Computed values

| compound | case | functional | remark | average chain tilt angle with respect to the surface normal [degrees] |
|---|---|---|---|---|
| clean (101) facet of anatase-phase TiO$_{2}$ | ordered monolayer of the thiol C12H26S (R-SH → RS* + H*, R = dodecyl, H* on a surface anion), 2-molecule cell, 3.45 molecules/nm² | rev-vdW-DF2 | this kind of calculation missed its lab check; such tilts were far too large; protons moved, so the layer isn't quite the equation's product | 52.5 |
| bare (-111)-oriented monoclinic ZrO$_{2}$ surface | ordered monolayer of the phosphonic acid C4H11O3P (R-PO(OH)2 → RPO3H* + H*, R = butyl, H* on a surface anion), 2-molecule cell, 4.51 molecules/nm² | rev-vdW-DF2 | this kind of calculation missed its lab check; such tilts were far too large; a proton has passed between the heads, so the equation gives their average form | 18 |
| adsorbate-free Mo(110) surface | ordered monolayer of the amine C4H11N (R-NH2 → RNH2*, R = butyl), 2-molecule cell, 4.09 molecules/nm² | rev-vdW-DF2 | this kind of calculation missed its lab check; such tilts were far too large | 46 |
| bare Cu(100) | ordered monolayer of the thiol C11H24S (R-SH → RS* + ½ H2, R = undecyl), 4.51 molecules per nm², 2 per cell | rev-vdW-DF2 | this kind of calculation missed its lab check; without the metal adatoms that real thiolates bind; such tilts were far too large | 36 |
| bare (001)-oriented monoclinic WO$_{3}$ surface | ordered monolayer of the phosphonic acid C4H11O3P (R-PO(OH)2 → RPO3H* + H*, R = butyl, H* on a surface anion), 2-molecule cell, 3.69 molecules/nm² | rev-vdW-DF2 | this kind of calculation missed its lab check; such tilts were far too large; protons moved, so the layer isn't quite the equation's product | 31 |
| pristine TiN(100) | ordered monolayer of the thiol C6H6S (R-SH → RS* + ½ H2, R = phenyl), 2-molecule cell, 3.2 molecules/nm² | rev-vdW-DF2 | this kind of calculation missed its lab check; such tilts were far too large | 62 |
| bare Ta(110) | ordered monolayer of the phosphonic acid C4H11O3P (R-PO(OH)2 → RPO3H* + ½ H2, R = butyl), 3.72 molecules per nm², 2 per cell | rev-vdW-DF2 | this kind of calculation missed its lab check; such tilts were far too large | 59.5 |
| bare wurtzite ZnO(10-10) | ordered monolayer of the phosphonic acid C18H39O3P (R-PO(OH)2 → RPO3H* + H*, R = octadecyl, H* on a surface anion), 2.39 molecules per nm², 2 per cell | rev-vdW-DF2 | this kind of calculation missed its lab check; such tilts were far too large; protons moved, so the layer isn't quite the equation's product | 64 |